DFT results

Task: estimate the HSE06 result for the Mg_{Si}–Va_{O} complex in α-quartz SiO2 in P3_221 (charge -1, spin 1/2, about C1 symmetry, nucleus: O with 1 Si at 1.56 Å and 1 Mg at 1.85 Å, 3.99 Å from the atom with the most spin).
Answer: isotropic ¹⁷O hyperfine coupling a -7.11 MHz, axial ¹⁷O hyperfine coupling b (A∥ = a + 2b) -1.38 MHz, quadrupole coupling eQVzz/h of ¹⁷O -2.80 MHz, field-gradient asymmetry η 0.05, net spin on the atom (in its Voronoi cell) 0.011 electrons and net s spin on the atom (in its PAW sphere) 0.001 electrons

Task: estimate the DD-PBE0 on HSE06 geometries result for the Va_{O}–H_{i} complex in monoclinic HfO2 (charge -2, spin 1/2, on the O site with 4 Hf at a mean 2.20 Å, about C1 symmetry, nucleus: O with 4 Hf at 2.11 to 2.27 Å, 2.27 Å from the atom with the most spin).
Answer: isotropic ¹⁷O hyperfine coupling a -5.92 MHz, axial ¹⁷O hyperfine coupling b (A∥ = a + 2b) -2.89 MHz and net spin on the atom (in its Voronoi cell) 0.040 electrons